{"compound": "ZnInGaO4", "space_group": "R3m", "system": "vacancy on O's site, ordered model, (1 Zn + 3 In)-coordinated O site, neutral, averaged over directions", "method": "PBEsol (partly with r2SCAN force constants) + T-matrix and Boltzmann transport", "remark": "the same calculation in r2SCAN missed its lab check; the real, disordered material conducts heat much less well; a lower structure may have been missed; this charge state may not be the stable one", "threshold defect concentration (lowering the lattice thermal conductivity at 300 K by 10%) [cm⁻³]": 1.1e+19, "threshold defect concentration (lowering the lattice thermal conductivity at 300 K by 50%) [cm⁻³]": 3.2e+20}
{"compound": "monoclinic (P21/c) Hf0.5Zr0.5O2 with La on 6.25% of the cation sites and compensating vacancies on 1.56% of the O sites", "system": "clamped to the polar phase's (111) plane at +2% biaxial strain, in its own lowest orientation, one quasi-random Hf15Zr15La2O63 cell", "method": "r2SCAN+rVV10", "remark": "not checked against measurements", "mean static permittivity (at fixed strain)": 20.5, "static permittivity normal to the film (at fixed strain, with its long axis at about 55° to the film's normal, its twofold axis at about 55° to the film's normal and the normal within its obtuse angle)": 21.0, "mean optical permittivity": 4.85, "lowest principal static permittivity (at fixed strain)": 17.7, "middle principal static permittivity (at fixed strain)": 21.2, "highest principal static permittivity (at fixed strain)": 22.6}
{"compound": "amorphous mixed oxide of indium, gallium and zinc in the atomic proportions 1:3:6", "system": "Zn atom (neighbours O at 1.90, 1.95, 2.05 and 2.07 Å; nearest metal Zn at 2.83 Å; 4.55 Å from the defect) at an O vacancy (charge +1; the missing O was bonded to 1 In, 2 Ga and 1 Zn; nearest metals Ga at 1.7 Å, Zn at 2.2 Å, In at 2.6 Å, Ga at 2.8 Å and Ga at 3.1 Å)", "method": "HSE06 on r2SCAN geometries", "remark": "a learned potential made the glass; this form is never the stable one in HSE06", "net s spin on the atom (in its PAW sphere) [electrons]": 0.004, "net p spin on the atom (in its PAW sphere) [electrons]": 0.002, "net d spin on the atom (in its PAW sphere) [electrons]": 0.001}
{"compound": "surface reaction COOH_ads → CO_ads + OH_ads over Ru(101̄1)", "method": "harmonic transition-state theory on rev-vdW-DF2", "remark": "this method missed its lab check on barriers", "log10 of the forward rate constant in s⁻¹ (200 °C)": 8.4, "log10 of the forward rate constant in s⁻¹ (300 °C)": 9.4, "log10 of the forward rate constant in s⁻¹ (400 °C)": 10.2, "log10 of the backward rate constant in s⁻¹ (300 °C, per site at unit coverages)": -0.7}
{"compound": "pristine Mo(110)", "system": "reaction Mo(PhEt)2 → C16H19Mo* + H* (by C-H scission; Mo(PhEt)2 = bis(ethylbenzene)molybdenum) at a full inhibitor layer of pyridine (bound by pyridine → C5H4N* + ½ H2; 4.6 per nm²), 1.54 nm² cell, gas at 10 Pa", "method": "transition-state theory on r2SCAN+rVV10", "remark": "not checked against measurements; a structure isn't fully relaxed; assumes that the H is carried off; with estimated vibrations", "log10 of the net rate per site in s⁻¹, ignoring competing reactions (150 °C)": -13.6, "log10 of the net rate per site in s⁻¹, ignoring competing reactions (250 °C)": -11.4, "log10 of the net rate per site in s⁻¹, ignoring competing reactions (350 °C)": -9.9}
{"compound": "monoclinic HfO2", "space_group": "P21/c", "system": "Si on Hf's site next to interstitial O, charge -1, spin 1/2, about C1 symmetry, nucleus: Hf with 7 O at 2.04 to 2.27 Å, 2.14 Å from the atom with the most spin", "method": "hybrid DFT (HSE06)", "remark": "this charge is never the stable one", "net spin on the atom (in its Voronoi cell) [electrons]": -0.007, "net p spin on the atom (in its PAW sphere) [electrons]": -0.001, "net d spin on the atom (in its PAW sphere) [electrons]": -0.006}
{"compound": "otherwise H-saturated Si(110) surface", "system": "band of the Si-H stretch of SiH bonded to three Si (one mode per cell) at the reacting site before the step SiH3CH3(g) → SiH2CH3* + H* (at two bonded surface atoms (bare Si and bare Si)), 1.3 nm² cell", "method": "DFT (PBEsol)", "remark": "not checked against measurements", "infrared intensity (per cell, field normal to the surface) [km/mol]": 6.0}
{"compound": "tetragonal GeO₂", "system": "oxygen divacancy, charge 0, atom: O with 2 Ge at 1.81 to 1.82 Å, 2.8 Å from the defect", "method": "r2SCAN ΔSCF", "remark": "such values missed their lab check", "core-level O 1s binding-energy shift (relative to the perfect crystal) [eV]": -1.12, "initial-state part of the O 1s shift (relative to the perfect crystal) [eV]": -1.02, "final-state (screening) part of the O 1s shift (relative to the perfect crystal) [eV]": -0.10}
{"compound": "alpha-cristobalite SiO₂ (101) surface, single silanol coverage 4.9 /nm²", "system": "reaction Ru(chd)(CO)3 → Ru(chd)(CO)2* + CO (neutral ligand's displacement; chd = 1,3-cyclohexadiene), 1.63 nm² cell", "method": "ωB97M-V//r2SCAN+rVV10", "remark": "not checked against measurements", "adsorption energy before reaction (negative if bound) [eV]": -0.66, "reaction energy (from the separated reactants to the separated products) [eV]": 0.64, "reaction energy (from the separated reactants to the separated products, at the best site found) [eV]": 0.50, "reaction energy (from the separated reactants to the adsorbed products, before desorption) [eV]": 0.44, "desorption energy of the gaseous product [eV]": 0.20}
{"compound": "reaction Al(C2H5)2(Cp)* → Al(C2H5)(Cp)* + C2H5* on Al-terminated RuAl(100)", "method": "rev-vdW-DF2", "Al-C distance in the transition state (breaking bond) [Å]": 3.76, "magnitude of the transition state's imaginary frequency (rigid slab) [cm-1]": 182, "net Bader charge on the adsorbate in the transition state [e]": -1.87, "zero-point correction to the forward barrier [eV]": -0.04}
{"compound": "aqueous Si-H bond oxidation with AcOOH as the oxidant in the SiH(GeH₃)₂-H cluster used to model SiGe", "system": "3 further explicit waters, etchant at 1 mol/L, one-step oxidation", "method": "PBE0-D3(BJ)/SMD//B3LYP-D4", "remark": "this method missed its lab check; B3LYP-D4 and ωB97M-V disagree, so the saddle may be misplaced", "Gibbs energy barrier at 25 °C (largest rise from the reactants or any minimum reached first) [kJ/mol]": 112.5, "log10 of the Eyring rate per bond in s⁻¹ (25 °C, 1 mol/L of etchant)": -6.9}
{"compound": "aqueous conversion of [Ti(C6H4O2)(OH)3(H2O)]⁻ (distorted octahedral, singlet, ligand bound by 2 phenolic O) to [Ti(C6H4O2)(OH)3]⁻ (trigonal bipyramidal, singlet, ligand bound by 2 phenolic O)", "system": "balanced by liquid water; ligand, in any protonation state: catecholate", "method": "LC-ωPBE-D3(BJ)/SMD//B3LYP-D4 with no outer waters", "remark": "not checked against measurements", "standard Gibbs energy change at 25 °C [kJ/mol]": -9.8}
{"compound": "amorphous In-Zn-O with In:Zn = 1:3", "system": "Zn atom (neighbours O at 1.96, 1.96, 2.14, 2.25 and 2.45 Å; H at 2.00 Å; nearest metal Zn at 2.74 Å; 2.0 Å from the defect) at interstitial H (charge 0; as H on metal; nearest metals Zn at 1.7 Å, Zn at 2.0 Å, Zn at 2.2 Å, Zn at 2.7 Å and Zn at 2.8 Å)", "method": "DFT (r2SCAN)", "remark": "a learned potential made the glass; the structure isn't a minimum in HSE06; the isotropic part lacks core polarization; this form is never the stable one in HSE06", "isotropic ⁶⁷Zn hyperfine coupling [MHz]": -26.6, "principal ⁶⁷Zn hyperfine value (smallest in size) [MHz]": -22.7, "principal ⁶⁷Zn hyperfine value (middle in size) [MHz]": -27.1, "principal ⁶⁷Zn hyperfine value (largest in size) [MHz]": -30.0}
{"compound": "amorphous mixed oxide of indium, gallium and zinc in the atomic proportions 5:1:6", "system": "In atom (bonded to 5 O; to 6 O without the defect; 2.66 Å from the defect) at interstitial H (charge +1; as a hydroxyl; nearest metals In at 2.5 Å, In at 2.7 Å, In at 2.7 Å, Zn at 2.8 Å and Zn at 3.0 Å)", "method": "LAK on r2SCAN geometries", "remark": "such values missed their lab check, which had only other elements; a learned potential made the glass", "quadrupole coupling C_Q of ¹¹⁵In [MHz]": 318}
{"compound": "single Hf adatom on a freestanding 1T-SnS₂ monolayer", "method": "dielectric-dependent range-separated hybrid r2SCAN", "most stable charge with Fermi level in mid gap [e]": 2, "highest stable charge [e]": 2, "lowest stable charge [e]": -2}
{"compound": "hexagonal MoP", "space_group": "#187", "system": "free-standing [0001] NW (diameter 1.18 nm), 24 atoms per repeat, as Mo12P12", "method": "DFT (r2SCAN)", "remark": "this method missed its lab check on elements' work functions", "work function [eV]": 4.68}
{"compound": "atomic hydrogen adsorbed as a layer on Pt(111)", "system": "1.29 nm² cell", "method": "rev-vdW-DF2", "work function (7.0 per nm²) [eV]": 5.72, "mean Bader charge per adsorbate (7.0 per nm²) [e]": -0.04, "work function (9.3 per nm²) [eV]": 5.62, "mean Bader charge per adsorbate (9.3 per nm²) [e]": -0.04, "work function (11.7 per nm²) [eV]": 5.50, "mean Bader charge per adsorbate (11.7 per nm²) [e]": -0.03}
{"compound": "gaseous InEt2(hmds)", "system": "name: (bis(trimethylsilyl)amido)diethylindium (INCA-1)", "method": "ωB97M-V//ωB97X-D3(BJ)", "remark": "not checked against measurements", "vertical ionization energy [eV]": 7.94, "adiabatic ionization energy [eV]": 7.42, "adiabatic electron affinity [eV]": 0.64, "anion vertical detachment energy [eV]": 1.64}
{"compound": "H₃PO₄-assisted Si(OH)₂F-NHSiH₃ + H2O reaction (aqueous Si–N cleavage, silicon nitride cluster model)", "system": "3 further explicit waters, etchant at 1 mol/L, associative path", "method": "LC-ωPBE-D3(BJ)/SMD//B3LYP-D4", "remark": "this method missed its lab check; ωB97M-V's Si-N barriers are far below those from measured etch rates", "Gibbs energy barrier at 25 °C (largest rise from the reactants or any minimum reached first) [kJ/mol]": 38.9, "log10 of the Eyring rate per bond in s⁻¹ (25 °C, 1 mol/L of etchant)": 6.0}
{"compound": "gas-phase reaction BH2I → BH2 + I", "method": "a collision-limit estimate on ωB97M-V//PBE0-D3(BJ) with Lindemann falloff", "remark": "not checked against measurements", "log10 of an upper bound on the rate constant in s⁻¹ (300 °C, in 100 Pa of N2)": -20.6}
{"compound": "cubic TiN", "space_group": "#225", "system": "vacancy-mediated migration of iron, on N's site, paired with a vacancy of N", "method": "RPBE on r2SCAN geometries", "remark": "not checked against measurements; activation energies built on it missed their lab check", "migration barrier (in all three dimensions) [eV]": 2.10, "top of the highest hop in which the guest moves (above the lowest guest-vacancy pair) [eV]": 0.53}
{"compound": "Zr–Xe pair (neutral atoms, isolated)", "system": "lowest electronic state found", "method": "scalar-relativistic r2SCAN", "energy of the next electron configuration found above the lowest (2.2 Å apart) [eV]": 0.12, "energy of the next electron configuration found above the lowest (2.4 Å apart) [eV]": 0.28, "energy of the next electron configuration found above the lowest (2.6 Å apart) [eV]": 0.29, "energy of the next electron configuration found above the lowest (2.8 Å apart) [eV]": 0.26, "energy of the next electron configuration found above the lowest (3 Å apart) [eV]": 0.21, "energy of the next electron configuration found above the lowest (3.25 Å apart) [eV]": 0.15}
{"compound": "gas-phase dissociative electron attachment e⁻ + MoO2Cl(OMe) → MoO2(OMe)⁻ + Cl", "method": "ωB97M-V//ωB97X-D3(BJ)", "remark": "not checked against measurements", "thermochemical threshold energy at 0 K [eV]": 2.30}
{"compound": "rutile modification of TiO₂", "system": "(100) film strained 50% of the way to the lattice of IrO2, space group P42nm, the ideal rutile cell's axes", "method": "DFT-LDA", "remark": "the same calculation in r2SCAN+rVV10 missed its lab check; functionals give different space groups; the cell is polar, so this may be a frozen ferroelectric's response; r2SCAN+rVV10 missed a lab check of how strain shifts anatase's soft mode; undoped rutile TiO2 comes out much too soft", "soft-mode frequency along a [cm-1]": 142, "soft-mode frequency along b [cm-1]": 144, "soft-mode frequency along c [cm-1]": 149, "soft-mode share of the ionic permittivity along a": 0.96, "soft-mode share of the ionic permittivity along b": 0.96, "soft-mode share of the ionic permittivity along c": 1}
{"compound": "the transition state of the gas-phase protolysis TaCl5 + CH3OH → Ta(CH3O)Cl4 + HCl", "system": "singlet path", "method": "ωB97X-D3(BJ)", "H-Cl distance (forming bond) [Å]": 1.42, "H-Cl Mayer bond order (forming bond)": 0.69}
{"compound": "amorphous In-Ga-Zn oxide (In:Ga:Zn = 5:1:3)", "system": "Ga atom (bonded to 4 O; 3.22 Å from the defect) at interstitial H (charge -1; as a hydroxyl; nearest metals Ga at 2.4 Å, Ga at 2.6 Å, Zn at 2.6 Å, In at 2.7 Å and In at 2.8 Å)", "method": "DFT (r2SCAN)", "remark": "not checked against measurements; a learned potential made the glass; it may ionize in a larger cell; metals trap two of the electrons, and in HSE06 such forms are almost never as stable as charge +1; includes a lasting rearrangement of the glass; without the cell's charged background, about 0.2 eV higher per unit of positive charge; with the core hole its sign may differ", "initial-state Ga 1s binding-energy shift (relative to its element's mean in the defect-free film) [eV]": -0.37, "initial-state Ga 1s binding-energy shift (relative to the same atom without the defect) [eV]": -0.37}
{"compound": "vacant O site in amorphous In–Ga–Zn oxide (In:Ga:Zn = 4:2:3)", "system": "mean over 5 sites with 1 In + 1 Ga + 1 Zn around the O site", "method": "hybrid DFT (HSE06)", "remark": "a learned potential made the glass; not checked against measurements; the RPA puts such levels lower in energy; leaves out sites that trap nothing; some of its traps are shallow in r2SCAN, and may ionise in a larger cell", "transition level below conduction band (+2/0, with both charges kept at one site) [eV]": 0.14}
{"compound": "Cu2O", "space_group": "Pn-3m", "system": "interstitial Cr, in the growth that favours it most, with chemical potentials relative to the elements of -3.96 eV for Cr", "method": "r2SCAN with HSE06 band edges", "remark": "a lower state may be missing; not checked against measurements", "formation energy with Fermi level at valence band top (charge 0) [eV]": 5.70}
{"compound": "AlN", "system": "aluminum self-interstitial, in its lowest form at each charge", "method": "DD-r2SCAN", "remark": "not checked against measurements", "transition level above valence band (+3/+1) [eV]": 4.27, "pressure coefficient of the transition level's height above the valence band (+3/+1) [meV/GPa]": 26, "pressure coefficient of the transition level's depth below the conduction band (+3/+1) [meV/GPa]": 18}
{"compound": "interstitial oxygen in amorphous indium gallium zinc oxide (In:Ga:Zn = 3:1:1)", "system": "at a site where it rests at charge 0 as a peroxide ion, with O bonded to In at 2.26 Å, In at 2.29 Å, In at 2.31 Å, and O bonded to In at 2.27 Å, In at 2.28 Å", "method": "DFT (r2SCAN)", "remark": "a learned potential made the glass; not checked against measurements, and a related check on crystals missed; a single hole may be bound too weakly; one site in one model", "effective correlation energy U [eV]": -0.16}
{"compound": "hydroxylated m-ZrO₂(1̄11) at a bridging OH coverage of 4.5 nm⁻²", "system": "surface O atom (bonded to 2 H and Zr; donating an H bond to Cl; 0.9 Å above the adsorbate-free surface's top heavy atom) beside reacted HCl (split into Cl (on Zr) and H (on O)), coverage 0.75 per nm²", "method": "PBEsol ΔSCF on r2SCAN+rVV10 geometries", "remark": "its lab check passed, but had no case like this; other products may be lower", "core-level O 1s binding energy (from the vacuum level of the adsorbate-free surface, calibrated to one measured line) [eV]": 538.31, "core-level O 1s binding-energy shift (relative to the substrate's own line) [eV]": 3.48}
{"compound": "gaseous W(NMe2)", "system": "name: (dimethylamido)tungsten", "method": "CCSD(T)//ωB97X-D3(BJ)", "remark": "not checked against measurements", "vertical ionization energy [eV]": 6.50, "adiabatic ionization energy [eV]": 6.48, "vertical electron affinity [eV]": 0.20, "adiabatic electron affinity [eV]": 0.41, "anion vertical detachment energy [eV]": 0.59}